Computed values

BEEF-vdW gives the (100) tetragonal YRh2GaSi surface (P4/nmm, #129) (4.1 Å slab) a density of states within about 0.2 eV of the Fermi level of 0.476 states/eV per atom.
HSE predicts that the (001) monoclinic MnPt6Ni5 surface (P2/m, #10) (6.5 Å slab) has a density of states within about 0.2 eV of the Fermi level of 0.306 states/eV per atom, a spin polarisation near the Fermi level of -9.31 % and a largest spin moment on one atom of 4.190 μB.
r2SCAN+D3(BJ) gives tetragonal MgCuZn2Se4 (I-42m, #121) a density of states within about 0.2 eV of the Fermi level of 0.657 states/eV per atom.
SCAN+rVV10 predicts that the (100) tetragonal Rh2InSn surface (I4/mmm, #139) (4.4 Å slab) has a density of states within about 0.2 eV of the Fermi level of 0.872 states/eV per atom.
r²SCAN gives a (001)-cut slab of Ca3Ni4In4 (roughly 8 angstroms thick, using the ordered phase's crystallographic axes) a density of states within about 0.2 eV of the Fermi level of 0.679 states/eV per atom.
optPBE-vdW gives tetragonal V8Ir (I4/mmm, #139) a density of states within about 0.2 eV of the Fermi level of 1.121 states/eV per atom.
optB88-vdW predicts that a (11-20)-cut slab of InGaTe (thickness: approx. 8 Å) has a density of states within about 0.2 eV of the Fermi level of 0.264 states/eV per atom.
GGA-PBEsol predicts that the (0001) trigonal YbAl2Ge2 surface (P-3m1, #164) (6.7 Å slab) has a density of states within about 0.2 eV of the Fermi level of 2.629 states/eV per atom.